First-principles data

crystal; space group; theory; result
monoclinic Zn₃TeSe₂O₄; P2₁; r²SCAN+rVV10; E_f -1.1 eV per atom
tetragonal Mn₂Be; I4/mcm; PBEsol; "ρ 7.15 g/cm3; decomposition energy (negative if stable) 77 meV per atom; Fermi-level density of states 0.95 per eV per atom"